DFT results

[r²SCAN+rVV10] free-standing α-PbO₂-type (Pbcn) TiO₂(110) slab with 6 cation layers, indexed on a 4.5 × 5.5 × 4.9 Å cell, bare (remark: this method missed its lab check): surface relaxation of the metal-layer spacing d_1,2 compared with the bulk crystal (first layer outermost, mean of both surfaces) = -0.7 %, surface relaxation of the metal-layer spacing d_2,3 compared with the bulk crystal (first layer outermost, mean of both surfaces) = -0.7 %, surface relaxation of the metal-layer spacing d_3,4 compared with the bulk crystal (first layer outermost, mean of both surfaces) = -0.5 %
[binary-encounter-Bethe (BEB) theory on Hartree-Fock orbitals with an ωB97M-V threshold] gaseous Ta(OMe), name: methoxotantalum (remark: not checked against measurements; Hartree-Fock's electronic state may differ from DFT's): k_ion (Maxwellian electrons, k_BT = 2 eV) = 1.6e-15 m³/s, k_ion (Maxwellian electrons, k_BT = 3 eV) = 7.1e-15 m³/s, k_ion (Maxwellian electrons, k_BT = 5 eV) = 2.8e-14 m³/s, k_ion (Maxwellian electrons, k_BT = 10 eV) = 9.9e-14 m³/s
[rev-vdW-DF2//r²SCAN+rVV10] HNMe2 adsorbed on Ge(100)-(2×1), with one H on each dimer atom, coverage 0.78 per nm², intact (remark: not checked against measurements): E_ad (negative values indicate attraction to the surface) = -0.28 eV
[r2SCAN meta-GGA] monoclinic ZnGaInO₄ (P2/m), N–N defect pair (N_O–N_O), Ga and Zn ordered in rows, charge +3, C1 symmetry, local vibrational mode: the only one found about its light atoms, mainly a stretch of N-N (remark: further local modes may be missing): proportion of the vibrational mode's kinetic energy carried by one atom of the defect's nitrogen pair = 0.51, fractional contribution to the mode's kinetic energy from the defect's other nitrogen atom = 0.49
[LAK] a stack of amorphous SiO2 between TiN(001) electrodes with 1.7 more O per nm², interface 1 (remark: one small model of the interface; the same calculation in HSE06 failed its lab check on electron barriers): metal/oxide valence band offset, E_F − E_V(oxide) = 4.02 eV
[RPBE] Si (Fd-3m), ordered alloy with Mg on 1 of 16 Si sites, neutral Si15Mg cell of symmetry F-43m, in shear on (111) along [11-2], other stresses relaxed: shear component of the Cauchy stress at an imposed shear strain of 1.4% = 0.39 GPa, shear component of the Cauchy stress at an imposed shear strain of 3.5% = 0.99 GPa, shear component of the Cauchy stress at an imposed shear strain of 7% = 2.02 GPa, shear component of the Cauchy stress at an imposed shear strain of 10.5% = 2.96 GPa, shear component of the Cauchy stress at an imposed shear strain of 14% = 3.78 GPa, shear component of the Cauchy stress at an imposed shear strain of 17.5% = 4.29 GPa
[HISS] m-HfO₂, Cu replacing Hf (Cu_Hf), net spin 2 μB at charge -1 and 1 μB at charge -2, in a metastable form at charge -1 (remark: such values missed their lab check): vertical photoluminescence energy for electron capture at charge -1 = 3.17 eV, E_abs for electron photoemission to the conduction band from q = -2 (vertical) = 6.14 eV
[r2SCAN meta-GGA] cubic NiSi₂ (Fm-3m), interstitial C (Cᵢ) (remark: not checked against measurements; the real crystal may never be dilute in its defects): E_f − E_f,min for C sites, Ni-rich limit bounded by zero native defect formation energy = 0.06 eV, E_f − E_f,min for C sites, Si-rich limit bounded by zero native defect formation energy = 1.56 eV, defect formation energy relative to the lowest-energy C site, with chemical potentials halfway between their extremes = 0.81 eV
[RPBE//r²SCAN+rVV10] hydroxylated (101) surface of α-cristobalite SiO₂, 4.9 OH nm⁻², all single silanols, reaction O-Hf(NEt2)3* + O → O-Hf(NEt2)2(NEtCHMe)* + OH (hydrogen abstraction by a radical; following O-H* + Hf(NEt2)4 → O-Hf(NEt2)3* + HNEt2; the grafted Hf is bonded to one O and one OH of the surface), 1.63 nm² cell (remark: not checked against measurements): reaction energy after desorption of the gaseous product, relative to the separated reactants = -0.88 eV
[r²SCAN+rVV10//rev-vdW-DF2] the reaction CH3C(C)NH2* → CH2C(C)NH2* + H* on Co(0001) (remark: the same calculation in rev-vdW-DF2 missed its lab check; the program warned about an electronic state): energy barrier for the surface reaction from the adsorbed initial state = 0.98 eV
[r²SCAN+rVV10] bare Ru(0001), reaction Hf(NMe2)4 → C8H23HfN4* + H* (by C-H scission; Hf(NMe2)4 = tetrakis(dimethylamido)hafnium) at a full inhibitor layer of benzenethiol (bound by PhSH → C6H5* + S* + ½ H2; 1.9 per nm²), 1.57 nm² cell (remark: not checked against measurements; the inhibitors move aside, over an unknown barrier): transition-state level, with the zero of energy at the separated reactants = 0.36 eV, activation energy E_a referenced to the adsorbed state = 1.29 eV, transition-state destabilization by the inhibitor (positive if raised), inhibited minus uninhibited surface at their respective best sites = 3.93 eV, energy change of reaction from isolated reactants to adsorbed products = -0.45 eV
[DFT (PBEsol)] Mg-doped wurtzite ZnO with Mg on 75% of cation sites, stress-free, one quasi-random Mg36Zn12O48 cell, lowest unconstrained path found for polarization reversal in 48 formula units (remark: not checked against measurements; the path passes a structure below both polar states; its saddle is one of uniform reversal): switching barrier E_b = 12.7 meV per formula unit
[r²SCAN on r²SCAN+rVV10 geometries] GeSe₂ in the amorphous state, reaction Se-Se + HF → Se-F + H-Se of one molecule with one Se-Se bond, at one 2.31 Å bond picked as typical, with the attacked Se bonded to 1 Se and 1 Ge, and the leaving Se to 1 Se and 1 Ge at an angle of 100° to the bond (remark: barely checked against measurements; a learned potential made the glass; probably about 0.2 eV too low, to judge by coupled cluster on molecules; the attacked bond doesn't fully break): E(TS) − E(free molecule) − E(empty glass) = 1.91 eV, activation energy E_a from the lowest-energy pre-reaction state at the bond = 2.21 eV
[r2SCAN meta-GGA] amorphous In-Ga-O with In:Ga = 1:1, interstitial H (charge 0; as H on metal; nearest metals Ga at 1.9 Å, Ga at 2.5 Å, In at 2.7 Å, Ga at 2.7 Å and In at 2.7 Å) (remark: not checked against measurements; a learned potential made the glass; this form is never the stable one in HSE06): square root of the second central moment of the full EPR spectrum due to In, Ga and H hyperfine interactions = 25.2 mT, root-mean-square width of the entire electron spin resonance spectrum arising from indium, gallium and hydrogen hyperfine interactions (neglecting the nucleus that broadens it most) = 14.9 mT, fractional spin participation ratio in a supercell of approximately 180 atoms = 0.023
[r²SCAN+rVV10] free-standing (011) slab of nonpolar orthorhombic (Pbcn) Hf₀.₅Zr₀.₅O₂ with 3 cation layers, indexed on a 4.9 × 5.7 × 5.2 Å cell, Hf and Zr in alternate planes, bare (remark: not checked against measurements; it may have no barrier to the lower form; only metastable): CN_eff (cation layer 1 from the higher-E_vac side) = 4.3, CN_eff (cation layer 2 from the higher-E_vac side) = 5.3, CN_eff (cation layer 3 from the higher-E_vac side) = 4.3
[r²SCAN ΔSCF] cubic MgO (Fm-3m), Zr replacing Mg (Zr_Mg), charge +2, atom: O with 1 Zr at 2.09 Å and 5 Mg at 2.16 to 2.17 Å, 2.1 Å from the defect (remark: such values missed their lab check): O 1s core-level binding energy shift from the defect-free crystal = 1.49 eV, initial-state contribution to the O 1s core-level shift relative to the perfect crystal = 1.83 eV, ΔE_B(O 1s) due to final-state effects (vs. the pristine host) = -0.34 eV
[harmonic transition-state theory on optB88-vdW//rev-vdW-DF2] the reaction SiH2OCH(CH2N(CH3)2)(CH3)* → dmap* + SiH2* on Ni(111), dmap: 1-dimethylamino-2-propoxide (remark: the same calculation in rev-vdW-DF2 missed its lab check on barriers): log10(k_1/s⁻¹), forward step, T = 200 °C = 4.4, log10(k_1/s⁻¹), forward step, T = 300 °C = 5.9, log10(k_1/s⁻¹), forward step, T = 400 °C = 7.0, base-10 logarithm of the per-site reverse rate constant in s⁻¹ at 300 °C and unit coverages = 6.9
[PBE0-D3(BJ)//ωB97X-D3(BJ)] reactant complex of the gas-phase ligand exchange CuI + SiH3N(CH3)2 → Cu(N(CH3)2) + SiH3I, singlet (remark: not checked against measurements): enthalpy minus the summed enthalpies of the isolated reactants, all at 298 K = -141.7 kJ/mol
[PBE0-D3(BJ)/SMD//B3LYP-D4] cleavage of the W–O bond by aqueous F⁻ in the WO₂(OH)-OWO₂OH cluster model of WO₃, 3 further explicit waters, etchant at 1 mol/L, a path on which the metal first binds the new group (remark: this method missed its lab check; includes the metal's uptake of water; the metal may hold too few waters; forms with a further bridge, which can be much lower, were left out): Gibbs free energy of the reactant complex relative to the separated reactants at 25 °C = -46.9 kJ/mol, Gibbs energy of activation for TS1 measured from the separated reactants (W-F formation and H transfer, 25 °C) = -18.9 kJ/mol, Gibbs free energy of the first intermediate (bond intact, new non-water ligand on the metal) relative to the separated reactants at 25 °C = -59.6 kJ/mol, ΔG(separated reactants → TS2) at 25 °C (H transfer) = -35.2 kJ/mol, Gibbs free energy change at 25 °C from the separated reactants to the second intermediate, with the bond intact and a new non-water ligand on the metal center = -38.1 kJ/mol, Gibbs energy ΔG of the W–O bond-breaking transition state TS3 at 25 °C referenced to infinitely separated reactants = -26.4 kJ/mol
[ωB97M(2)//PBE0-D3(BJ)] the gas-phase reaction Cr(CO)3 → Cr(CO)2 + CO (remark: this method missed its lab check; a ground state's spin is unsure): bond-breaking enthalpy at 298 K = 144.4 kJ/mol
[HSE06 (relaxed in HSE06)] N_O defect in a-In-Ga-Zn-O with a cation ratio of In:Ga:Zn = 4:1:1, at an O site originally bonded to In at 2.11 Å, In at 2.11 Å, In at 2.11 Å, Fermi level at the conduction band minimum, against ½N2 and ½O2 (remark: a learned potential made the glass; not checked against measurements, and a related check on crystals missed; one site in one model; may include the glass's own relaxation): E_f (q = +1) = 5.88 eV, E_f (q = 0) = 4.75 eV, E_f (q = -1) = 4.03 eV
[HSE06 + Boltzmann transport with a constant relaxation time] orthorhombic Pd₃NaH₂ (Cmmm), r2SCAN structure, axes c < a < b (remark: the same calculation in r2SCAN missed its lab check on Hall coefficients for a constant mean free path; the mean Hall coefficient's sign depends on the scattering that is assumed; so anisotropic that a polycrystal's value can lie far from the mean): weak-field ordinary Hall coefficient at 295 K with the magnetic field along the a axis = -1.65 ×10⁻¹⁰ m³/C, ordinary Hall coefficient R_0 at 295 K in a weak field parallel to b (negative for electron-like carriers) = -1.39 ×10⁻¹⁰ m³/C, 295 K low-field ordinary Hall coefficient (B along c, electrons negative, holes positive) = -0.617 ×10⁻¹⁰ m³/C, direction-averaged ordinary low-field Hall coefficient R_H at 295 K (negative for electrons) = -1.22 ×10⁻¹⁰ m³/C
[r²SCAN with HSE06 band edges] zinc-blende GaAs, Rh replacing Ga (Rh_Ga): no-phonon line energy for hole trapping by the defect in charge state -1 = 0.87 eV
[ωB97M-V//ωB97X-D3(BJ)] the gas-phase dissociative ionization e⁻ + W(NtBu)2 → W(NtBu) + NtBu⁺ (rearranged) + 2 e⁻ (remark: not checked against measurements; spin-contaminated): 0 K thermochemical threshold energy = 11.20 eV
[harmonic transition-state theory on rev-vdW-DF2] splitting of Al(CH₃)₃* into Al(CH₃)₂* and CH₃* on the (111) face of rhodium with preadsorbed chlorine at 6.0 × 10¹⁴ cm⁻², 1.01 nm² cell (remark: this method missed its lab check on clean surfaces' barriers; the layer rearranges into a higher form than its reference, and a lower one may exist; may be too fast, as any rise to the separated fragments isn't counted): log10(k_1/s⁻¹), forward step, T = 200 °C = 12.1, log10(k_1/s⁻¹), forward step, T = 300 °C = 12.2, log10(k_1/s⁻¹), forward step, T = 400 °C = 12.3, log10(reaction probability per collision from the gas) at 300 °C, site blocking by the layer ignored = 0.0
[LAK on r²SCAN geometries] amorphous In-Zn-O with In:Zn = 1:5, In atom (neighbours O at 2.11, 2.16, 2.17, 2.34, 2.35 and 2.43 Å; nearest metal Zn at 2.99 Å; 4.33 Å from the defect) at an O vacancy (charge +1; the missing O was bonded to 3 In; nearest metals In at 1.9 Å, In at 2.2 Å, In at 2.9 Å, Zn at 3.1 Å and Zn at 3.2 Å) (remark: not checked against measurements; a learned potential made the glass; it may ionize in a larger cell; the isotropic part lacks core polarization; this form is never the stable one in HSE06): A_iso(¹¹⁵In) = 78.0 MHz, ¹¹⁵In A-tensor principal value (smallest by absolute value) = 76.0 MHz, ¹¹⁵In hyperfine coupling tensor principal component (intermediate in magnitude) = 76.0 MHz, principal value of A(¹¹⁵In) with the largest magnitude = 81.0 MHz
[ωB97M-V//ωB97X-D3(BJ)] gas-phase dissociation CoCl2(tmeda) → CoCl(tmeda) + Cl, tmeda: tetramethylethylenediamine (remark: not checked against measurements): bond dissociation energy at 0 K = 4.29 eV
[rev-vdW-DF2] an adlayer of SiCl on Si/Ti-terminated C54-TiSi2(131) (axes a < b < c), 1.11 nm² cell (remark: not checked against measurements; at best metastable in rev-vdW-DF2): Ē_f per adsorbate (θ = 0.9 nm⁻², zero of energy: SiH₄(g), HCl(g), H₂(g)) = -1.82 eV, Ē_f per adsorbate (θ = 10.9 nm⁻², zero of energy: SiH₄(g), HCl(g), H₂(g)) = -1.09 eV
[HSE06 + one-dimensional multiphonon theory] 4H-SiC (P63mc), Ag on Si's site, on the hexagonal site of Si, net spin 2 μB at charge -1 and 1 μB at charge -2 (remark: the spin is unsure; from an extrapolated curve; other routes probably dominate; such values missed their lab check badly, and real capture can be far faster): direct MPE electron capture cross section at 300 K (initial charge -1) = 1.1e-21 cm², direct MPE electron capture cross section at 150 K (initial charge -1) = 1.9e-22 cm², direct MPE electron capture cross section at 450 K (initial charge -1) = 4.2e-21 cm², direct multiphonon electron capture coefficient at 300 K for the defect in charge state -1 = 2.2e-14 cm³/s, activation energy of the electron capture cross-section near 300 K, charge state -1 = 0.07 eV
[RPBE on rescaled PBEsol geometries] cubic Mo (Im-3m), crystal surface cut parallel to the (9 9 -2) plane, unreconstructed, vicinal to (110) (remark: not checked against measurements): electron work function = 4.18 eV
[r2SCAN meta-GGA] cubic HfN (Fm-3m), vacancy-assisted Mo migration, on Hf's site, paired with a vacancy of Hf: Bader charge on Mo at the saddle point = 0.87 e, μ(Mo) at the transition state = 1.40 μ_B, saddle-point relaxation volume = 4.7 Å³, minimum Mo-N distance at the transition state = 1.95 angstrom
[RPBE ΔSCF on r²SCAN+rVV10 geometries] bare NiSi(010), in the setting Pnma, whose b is the shortest axis, C atom (in C8H13Pt; bonded to 3 H and C) of reacted Pt(MeCp)Me3 (split into C8H13Pt (on Si) and CH3 (on Si)), coverage 0.89 per nm² (remark: its lab check passed, but had no case like this; the thin slab distorts; the surface is metastable, as it has a lower form; other products may be lower; the hole is probably overscreened in this small cell; a charge-transfer final state, so the main line may lie higher): carbon 1s electron binding energy below the Fermi level after calibration against a single experimental peak = 285.86 eV